compound & system & functional & remark & result \\
\hline
transition state in the aqueous oxidation of the Si-B bond of Si(OH)3-BH3⁻ (a cluster model of boron-doped silicon) by H2O2 & 3 further explicit waters, etchant at 1 mol/L, one-step oxidation; at this point: Si-O forms, B-O forms, Si-B breaks, O-O breaks and H transfer & ωB97M-V/SMD//B3LYP-D4 & probably too high, as this functional overestimates saddles with a long O-O bond & Wiberg bond order (WBO) of the silicon–boron bond to the leaving group 0.73; IAO-derived charge of the silicon center 1.63 e; partial charge on the leaving boron from intrinsic atomic orbital analysis -0.68 e; Wiberg bond index of the forming Si–O bond 0.30 \\
second transition state in the aqueous cleavage of the Si-B bond of SiH2(OH)-BH3⁻ (a cluster model of boron-doped silicon) by HF2⁻ & 3 further explicit waters, etchant at 1 mol/L, direct path with no adduct; at this point: Si-F forms and Si-B breaks & ωB97M-V/SMD//B3LYP-D4 & continuum solvation is poor at so high a charge & Wiberg bond order (WBO) of the silicon–boron bond to the leaving group 0.29; IAO-derived charge of the silicon center 1.24 e; partial charge on the leaving boron from intrinsic atomic orbital analysis -0.33 e; Wiberg bond index of the forming Si–F bond 0.06 \\
intermediate in the aqueous cleavage of the Si-B bond of Si(OH)3-BH3⁻ (a cluster model of boron-doped silicon) by HF2⁻ & 3 further explicit waters, etchant at 1 mol/L, direct path with no adduct; at this point: with the bond whole & ωB97M-V/SMD//B3LYP-D4 & continuum solvation is poor at so high a charge & Wiberg bond order (WBO) of the silicon–boron bond to the leaving group 0.25; IAO-derived charge of the silicon center 1.87 e; partial charge on the leaving boron from intrinsic atomic orbital analysis -0.38 e \\